- Zr2WVC4 (R3m), (11-20)-oriented surface, 4.7 Å film: r2SCAN+SOC density of states N(E) averaged over approximately EF ± 0.2 eV 0.408 states/eV per atom
- HfZrNb2N4 (P3m1), (11-20)-oriented surface, 4.6 Å film: HSE06 hybrid DFT (remark: doubtful: it includes the strain energy of another functional's geometry) surface formation energy 2.52 J/m2
- Ba2AgZn7 (P-4m2), Au dopant on a Zn site (site 3 of 5), 1 in 28: r2SCAN meta-GGA (remark: doubtful: the k-mesh, or the interpolation on it, may be too coarse) unit-cell parameter a 4.597 Å, cell parameter along the c axis 10.53 Å
- Hg6SeTe5 (P2): DFT-LDA calculated width of the largest electronic gap close to EF 0.680 eV, calculated HOMO-LUMO gap 0.680 eV
- Mg3IrAu2 (P4/mmm), In dopant on a Mg site (next to 4 Au, 4 Ir and 6 Mg), 1 in 12: BEEF-vdW (remark: doubtful: the k-mesh, or the interpolation on it, may be too coarse) density of states N(E) averaged over approximately EF ± 0.4 eV 0.284 states/eV per atom
- ReOCl4 (I4), S substituting for O, 1 in 5: HSE06 hybrid DFT calculated width of the largest electronic gap close to EF 1.512 eV, calculated HOMO-LUMO gap 1.512 eV, total spin magnetic moment of the cell 5 μB, largest atomic spin magnetic moment 0.647 μB
- Hf2ZnIn (P4/mmm), (110)-oriented surface, 10.7 Å film: r2SCAN meta-GGA average nearest-neighbor distance 2.915 Å, height difference between the highest and lowest nuclei in the film 9.077 Å, minimum atomic pair distance r_min 2.846 Å
- Mn2AlSi (P4/mmm), (110)-oriented surface, 4.1 Å film: r2SCAN meta-GGA vacuum work function 4.57 eV
- Mg2NiAg (Fm-3m), (110)-oriented surface, 8.9 Å film: HLE17 vacuum work function 4.24 eV
- ScAlN2 (Pm), Ge substituting for Al (site 3 of 4), 1 in 8: DFT (PBEsol) substitution energy 3.48 eV
- SrCaIr2Si2 (P4mm): optB86b-vdW density of states N(E) averaged over approximately EF ± 0.4 eV 0.474 states/eV per atom
- KMnO4 (Pnma), (001)-oriented surface, 11.1 Å film: LDA+U conduction band minimum below the vacuum level 5.52 eV
- Cu2Te (C2/m), neutral Cu vacancy (11-fold site), 24-atom cell, Te-rich: r2SCAN+D3(BJ) defect formation energy 0.14 eV
- BaSrZnAl (R3m), La dopant on a Sr site, 1 in 7: DFT (PBEsol) density of states N(E) averaged over approximately EF ± 0.4 eV 1.028 states/eV per atom
- Sc2GaAl2N5 (Imm2), neutral Ga interstitial, 50-atom cell: r2SCAN meta-GGA calculated width of the largest electronic gap close to EF 1.070 eV, calculated HOMO-LUMO gap 0.000 eV
- AlTiNbO6 (Cc), Cd dopant on an Al site, 1 in 4: HSE06 hybrid DFT substitution energy 6.10 eV
- ScGe2BiSe5 (P3m1), Ag dopant on a Ge site (site 2 of 2), 1 in 8: r2SCAN+rVV10 density of states N(E) averaged over approximately EF ± 0.4 eV 0.129 states/eV per atom
- MgSn3O4 (C2/m): rev-vdW-DF2 calculated energy band gap 1.08 eV
- A15 V3Sb, Bi dopant on a Sb site, 1 in 8: r2SCAN meta-GGA substitution energy 1.52 eV
- Y3Cu2Al (P4/mmm), (110) surface, 4.9 Å film: r2SCAN meta-GGA vacuum work function 3.21 eV
- Sc2GaSn3 (I41/amd), (101)-oriented surface, 8.2 Å film: DFT (PBEsol) vacuum work function 3.72 eV
- CaCo2P2 (I4/mmm), (100)-oriented surface, 7.6 Å film: DFT (PBEsol) average nearest-neighbor distance 2.262 Å, height difference between the highest and lowest nuclei in the film 6.237 Å, minimum atomic pair distance r_min 2.087 Å
- TiTa4Mo5 (P4/mmm), (110)-oriented surface, 4.5 Å film: r2SCAN meta-GGA surface formation energy 2.82 J/m2
- Pt5Pd2Zn (Pbam): r2SCAN meta-GGA density of states N(E) averaged over approximately EF ± 0.4 eV 1.042 states/eV per atom
- LiBa3SrBi3O12 (R-3m): mBJ harmonic average of the effective mass of holes over crystal directions 1.414 m₀
- Ba8RhAu4 (R-3m), neutral Rh-on-Au antisite defect (site 1 of 2), 26-atom cell, from the pure elements: SOGGA (remark: doubtful: it includes the strain energy of another functional's geometry) defect formation energy 2.01 eV
- SrPdZnSn2 (P4/nmm): OFR2 (remark: doubtful: it includes the strain energy of another functional's geometry) E_f -0.58 eV atom⁻¹
- ZrPdGe (P21/m), neutral Zr vacancy (next to 5 Ge, 6 Pd and 4 Zr), 36-atom cell, from the pure elements: HSE06 hybrid DFT (remark: doubtful: it includes the strain energy of another functional's geometry) defect formation energy 3.67 eV
- Fe2Co3Al (P2/m): OFR2 calculated energy band gap 0.00 eV
- Ti2HfCN2 (P-3m1): optB88-vdW density of states N(E) averaged over approximately EF ± 0.4 eV 0.343 states/eV per atom
- SbSeCl (R-3m), isolated sheet, 2 layers: r2SCAN+D3(BJ) VBM depth below vacuum 5.98 eV
- HfPdSi (Pnma), W dopant on a Hf site, 25% W: HSE06 hybrid DFT calculated HOMO-LUMO gap 0.000 eV